First-principles data

When the (100) surface of YPd2Si2 (I4/mmm) (8.2 Å film) is calculated with r2SCAN, the surface energy γ is 1.68 J/m2.

We ran PET-OMat-S (machine-learned potential) on Pd$_3$Ni (100) (I4/mmm) (thickness t = 5.7 Å) and found that its surface energy γ is 1.62 J/m2.

We ran r2SCAN+D3(BJ) on CaBi (110) (P4/mmm) (thickness t = 5.2 Å) and found that its surface energy γ is 0.69 J/m2.

When the (110) surface of BaSrPdAg (F-43m) (8.1 Å film) is calculated with MS1 (remark: doubtful: it includes the strain energy of another functional's geometry), the surface energy γ is 0.46 J/m2.

We ran r2SCAN on Rh$_4$Cu (10$\bar{1}$1) (R$\bar{3}$m) (thickness t = 4.6 Å) and found that its surface energy γ is 2.43 J/m2.

We ran r2SCAN+D3(BJ) on In$_3$Ga$_2$As$_3$Sb$_2$ (010) (Imm2) (thickness t = 8.7 Å) (remark: doubtful: it includes the strain energy of another functional's geometry) and found that its surface energy γ is 0.64 J/m2.

When InGaNSb (100) (Pmn2$_1$) (thickness t = 5.7 Å) is calculated with r2SCAN, the surface energy γ is 0.50 J/m2.

We ran EAM (force field) on ZrPd$_6$Au$_2$ (100) (C2/m) (thickness t = 12.6 Å) and found that its surface energy γ is 1.54 J/m2.

When the (100) surface of Rh4Zn3Sb (I4/mmm) (4.3 Å film) is calculated with PBEsol, the surface energy γ is 1.72 J/m2.

We ran WC on HfPtGe (001) (Pnma) (thickness t = 15.3 Å) (remark: doubtful: it includes the strain energy of another functional's geometry) and found that its surface energy γ is 2.37 J/m2.

We ran r2SCAN on Y$_3$Pd$_2$Zn (10$\bar{1}$0) (P$\bar{3}$m1) (thickness t = 8.5 Å) and found that its surface energy γ is 1.17 J/m2.

We ran r2SCAN+SOC on La$_2$GaTe (001) (Cmcm) (thickness t = 17.4 Å) (remark: doubtful: it includes the strain energy of another functional's geometry) and found that its surface energy γ is 0.86 J/m2.

When SnZrBr$_6$ (11$\bar{2}$0) (R$\bar{3}$) (thickness t = 13.6 Å) is calculated with HISS (remark: doubtful: it includes the strain energy of another functional's geometry), the surface energy γ is 0.06 J/m2.

We ran HSE06 on La$_2$Cu$_2$Ga (100) (Immm) (thickness t = 4.3 Å) (remark: doubtful: it includes the strain energy of another functional's geometry) and found that its surface energy γ is 1.00 J/m2.

We ran GAM on RbCaCO$_3$F (11$\bar{2}$0) (P$\bar{6}$m2) (thickness t = 5.1 Å) (remark: doubtful: it includes the strain energy of another functional's geometry) and found that its surface energy γ is 0.41 J/m2.

When Pd$_5$Te (010) (C2/m) (thickness t = 11.9 Å) is calculated with r2SCAN+SOC (remark: doubtful: it includes the strain energy of another functional's geometry), the surface energy γ is 1.47 J/m2.

When Ca$_4$Mg$_3$ (10$\bar{1}$0) (R$\bar{3}$) (thickness t = 8.6 Å) is calculated with PBEsol, the surface energy γ is 0.64 J/m2.

We ran r2SCAN on the (10-10) surface of CoAl6Ge2 (P-62m) (5.7 Å film) and found that its surface energy γ is 0.79 J/m2.

We ran r2SCAN+rVV10 on dinickel boride (110) (Fm$\bar{3}$m) (thickness t = 8.5 Å) and found that its surface energy γ is 2.61 J/m2.

We ran HSE12s on Ru$_5$PdGa$_6$ (001) (Immm) (thickness t = 12.7 Å) (remark: doubtful: it includes the strain energy of another functional's geometry) and found that its surface energy γ is 2.17 J/m2.

When antifluorite dirubidium oxide (110) (thickness t = 19.0 Å) is calculated with LDA (VWN) (remark: doubtful: it includes the strain energy of another functional's geometry), the surface energy γ is 0.36 J/m2.

When RuPt$_2$Au (11$\bar{2}$0) (R$\bar{3}$m) (thickness t = 6.9 Å) is calculated with SOGGA (remark: doubtful: it includes the strain energy of another functional's geometry), the surface energy γ is 2.41 J/m2.

We ran PBEsol on CsInBr$_3$ (110) (P$\bar{1}$) (thickness t = 8.4 Å) and found that its surface energy γ is 0.24 J/m2.

When Sb$_5$Se$_8$ (001) (F$\bar{4}$3m) (thickness t = 17.5 Å) is calculated with r2SCAN (remark: doubtful: the cells may differ in a second way, such as a distortion that only some of them made, so their differences needn't come from the stated change), the surface energy γ is 0.10 J/m2.